According to CCSD(T)//ωB97X-D3(BJ), the gas-phase reaction e + NbH3 → NbH2⁺ + H + 2e with rearrangement of the fragment ion (remark: not checked against measurements; a structure keeps a stray imaginary mode) has a reaction threshold energy from thermochemistry at 0 K of 9.84 eV.
According to PBE0-D3(BJ)//ωB97X-D3(BJ), the gas-phase ion-pair formation e⁻ + BeMe2 → BeMe⁺ + CH3⁻ + e⁻ (remark: not checked against measurements) has a reaction threshold energy from thermochemistry at 0 K of 11.86 eV.
According to PBE0-D3(BJ)//ωB97X-D3(BJ), the gas-phase dissociative electron attachment e⁻ + (CH2SiCl2)2 → C2H3Cl4Si2 (SMILES Cl[Si]1(Cl)[CH][Si](Cl)(Cl)C1) + H⁻ (parent molecule: 1,1,3,3-tetrachloro-1,3-disilacyclobutane) (remark: not checked against measurements) has a reaction threshold energy from thermochemistry at 0 K of 3.52 eV.
At the r2SCAN-D4//ωB97X-D3(BJ) level, the gas-phase dissociative ionization e⁻ + AlMe2(NH3) → AlMe2 + NH3⁺ + 2 e⁻ (remark: not checked against measurements) shows a reaction threshold energy from thermochemistry at 0 K of 10.82 eV.